DFT results

ScAgSe2 (No. 164), (10-10)-oriented surface, 6.7 Å film by DFT-LDA -> theoretical minimum direct band gap 1.316 eV
ZrNiGa (P-62m), Y substituting for Zr, 1 in 9 by PET-OMat-S (machine-learned potential) -> ΔE_sub 0.1 eV